Computed values

| Crystal | Space group | Case | Functional | Remark | Result | lab value |
|---|---|---|---|---|---|---|
| CdHgSe2 | P3m1 | -4.5% biaxial strain in the (11-20) plane | hybrid DFT (HSE06) | doubtful: the step to a band edge, which was taken from another method's bands, may not hold here | calculated electronic band gap 0.3 eV | - |
| ordered Cs0.5Rb0.5BiF4 | P2/m | biaxially strained by +1% in the (010) plane | CHGNet 0.3.0 (machine-learned potential) | - | mean atomic volume 20 Å^3/atom | - |
| MoTi | Cmmm | -0.5% uniaxial strain parallel to [010] | SevenNet-l3i5 (machine-learned potential) | without LO-TO splitting | maximum zone-center phonon frequency (no LO-TO splitting) 225 cm-1 | - |
| Co9IrRh2 | P-62m | biaxially strained by +1.5% in the (0001) plane | DFT (PBE) | - | magnetic moment 1.4 μB per atom | - |
| ordered Sn0.5Si0.5C | P-4m2 | biaxially strained by -3% in the (110) plane | PBE+D3 | doubtful | mean atomic volume 13 Å^3/atom | - |
| MoNb2P4Ta | P-6m2 | - | MACE-MPA-0 (machine-learned potential) | - | min. optical phonon freq. at Γ (imag. as negative) 52.24 cm-1 | - |
| MoSe6Te | Pmm2 | - | DFT (PBE) | - | formation enthalpy 0.2 eV per atom | - |
| TaW2 | Fmmm | +2.4% biaxial strain in the (001) plane | MACE-MPA-0 (machine-learned potential) | - | strain energy per atom 25.74 meV atom⁻¹; ⟨σ_∥⟩ (tension positive) 9.664 GPa | - |
| NiO2 | R-3m | starting from the R-3m structure | vdW-DF2 | - | formation enthalpy -0.9 eV per atom | - |
| CuGaSSe | Cc | biaxially strained by +0.75% in the (001) plane | PET-OMat-S (machine-learned potential) | - | mean atomic volume 21 Å^3/atom | - |
| ordered MoS1.5Se0.5 | P-3m1 | - | optB86b-vdW | doubtful: it includes the strain energy of another functional's geometry | formation enthalpy -1.0 eV per atom | - |
| ordered GaSe0.5S0.5 | - | two-dimensional structure | DFT (LDA) | doubtful | IP 6.3 eV | - |
| ordered Hf0.5Ti0.5GeO4 | Immm | - | DFT (PBE) | - | min. optical phonon freq. at Γ (imag. as negative) 79.99 cm-1 | - |
| ordered Ba0.5Sr0.5ZrO3 | Cmcm | biaxially strained by -0.8% in the (001) plane | DFT (PBE) | - | mean atomic volume 15 Å^3/atom | - |
| V6GeGa | Pm-3 | - | SevenNet-0 (machine-learned potential) | - | mean atomic volume 14 Å^3/atom | - |
| InO9P3 | Cc | -1.5% equibiaxial strain in (001), other strain components zero | DFT (r2SCAN) | - | calculated electronic band gap 5.6 eV | unstrained InO9P3 (phase not stated): band gap = 5.6 eV |